Simulation summary

formula, space group, case, theory, remark, result
orthorhombic K2GeAs2, Ibam, -, rev-vdW-DF2, -, maximum zone-centre phonon frequency ω_max of the modelled cell 253.1 cm^-1
orthorhombic Al4N2PAs, Pmm2, -, MACE-MPA-0 (machine-learned potential), doubtful: it relaxed to a cell whose proportions differ from the given one's by over 8%, maximum zone-centre phonon frequency ω_max of the modelled cell 561.9 cm^-1
monoclinic ZnHg3S3Se, Pm, -, r2SCAN, -, maximum zone-centre phonon frequency ω_max of the modelled cell 300.4 cm^-1
orthorhombic NbRb2SeBr3Cl2, Fmm2, -, r²SCAN+D3(BJ)-ATM, -, "maximum zone-centre phonon frequency ω_max of the modelled cell 344.3 cm^-1; energy of mixing ΔE_mix (reference states: Rb2NbSeCl5 and Rb2NbSeBr5, both in space group I4mm) -1.750 meV/atom"
FeF4, Cmmm, -0.75% uniaxial strain along [100], rVV10, not the ground state, "maximum zone-centre phonon frequency ω_max of the modelled cell 749.6 cm^-1; maximum atom-resolved spin moment 3.012 μB; strain energy per atom 0.124 meV/atom; σ (uniaxial, tension positive) -0.080 GPa"
orthorhombic Hg2SeS, Cmmm, -, PET-OMat-S (machine-learned potential), -, "maximum zone-centre phonon frequency ω_max of the modelled cell 246.0 cm^-1; energy of mixing ΔE_mix (reference states: HgS and HgSe, both in space group P42/mnm) 2.548 meV/atom"
orthorhombic HgCdS2, Pmc21, -, SOGGA11, -, maximum zone-centre phonon frequency ω_max of the modelled cell 257.4 cm^-1
In2SbP, P-4m2, -, PBEsol, -, "maximum zone-centre phonon frequency ω_max of the modelled cell 284.3 cm^-1; energy of mixing ΔE_mix (reference states: InP and InSb, both in space group F-43m) 48.99 meV/atom"